Simulation summary

According to HSE06, a substitutional fluorine impurity at the carbon site in 4H-SiC (4H polytype, charge 0, spin 1/2, on the quasi-cubic site of C, about Cs symmetry, nucleus: C with 4 Si at 1.83 to 1.89 Å, 1.83 Å from the atom with the most spin, mean of 2 alike) has a ¹³C isotropic hyperfine parameter a_iso of 21.3 MHz, a ¹³C anisotropic hyperfine parameter b (A∥ = a + 2b) of 2.32 MHz, an atomic spin population (Voronoi partitioning) of 0.031 electrons, a s-orbital spin population in the atom's PAW sphere of 0.003 electrons and a p-orbital spin population in the atom's PAW sphere of 0.003 electrons.